Task: estimate the r2SCAN result for Cd3SbBr3 in Pm-3m.
Answer: theoretical density 5.815 g/cm3, mean distance to the closest neighbouring atom 2.922 angstrom, lattice parameter along the a axis 5.843 angstrom and average distance d_avg from Cd to the 6 nearest atoms 2.922 angstrom